Calculated properties

| Crystal | Symmetry | Case | Functional | Normal traction T_n at rigid opening δ = 1.05 Å [GPa] | Normal traction T_n at rigid opening δ = 1.4 Å [GPa] | Normal traction T_n at rigid opening δ = 1.9 Å [GPa] | Normal traction T_n at rigid opening δ = 2.6 Å [GPa] | Normal traction T_n at rigid opening δ = 3.6 Å [GPa] |
|---|---|---|---|---|---|---|---|---|
| beryllia (BeO) | P6₃mc, hexagonal | cleavage along the (101̄0) plane, hexagonal wurtzite, split between atomic layers originally 1.56 Å apart, Be and O in both surface layers | DFT-r2SCAN | 22.6 | 13.5 | 6.54 | 2.32 | 0.54 |